DFT results

Mo<sub>2</sub>LaO<sub>6</sub> (Pc, No. 7) by r²SCAN+U -> maximum on-site magnetic moment 0.98 μB, magnetic polarization J 0.00 T, min(E<sub>non</sub>-FM) − E<sub>FM</sub> -40 meV per magnetic atom
RuFeNiMgO<sub>6</sub> (R3, No. 146) by DFT (r2SCAN) -> energy lowering from the trial's own spin structure to the most stable one found, whether collinear or non-collinear 0.0 meV per magnetic atom, frozen-geometry noncollinear (NCL) energy gain 0.0 meV per magnetic atom, stabilisation energy of non-collinear magnetic order with respect to the lowest-energy collinear order 0.0 meV per magnetic atom, energy gain of noncoplanar order over the lowest coplanar or collinear state 0.0 meV per magnetic atom, energy of the FM state above the lowest magnetic order (collinear or noncollinear) 171 meV per magnetic atom, μ₀M (noncollinearity allowed) 0.69 T
NbTiAgO<sub>5</sub> (C2/m, No. 12) by DFT (r2SCAN) -> volume per atom 14 Å³/atom
Ga<sub>4</sub>LiGeSb<sub>3</sub> (P-42m, No. 111) by r²SCAN+D4 -> magnetic moment per atom 0.0 μB per atom
Cu<sub>3</sub>Ni<sub>9</sub>Ge<sub>10</sub>Si<sub>2</sub> (Pm, No. 6) by DFT-PBEsol -> E<sub>f</sub> -0.3 eV per atom
Ti<sub>2</sub>ZnBaN<sub>4</sub> (P-62c, No. 190) by DFT (r2SCAN) -> volume per atom 17 Å³/atom
Si3O6I (R-3m) by hybrid DFT (HSE06) -> computed band gap E<sub>g</sub> 2.9 eV
ordered Hg<sub>0.4</sub>Zn<sub>0.6</sub>Te (C2, No. 5) by DFT (r2SCAN) -> theoretical density 6.60 g/cm^3, energy relative to competing phases 6 meV/atom, cohesive energy (E<sub>coh</sub>) 2.08 eV per atom